Simulation summary

BaPdZn2 (Cmcm), Co substituting for Pd, 1 in 8 / SevenNet-0 (machine-learned potential) / substitutional energy: 1.72 eV
CuZrF6 (C2/m), (100) surface, 8.6 Å film / HSE06 hybrid DFT (remark: doubtful) / specific surface energy: 0.64 J/m^2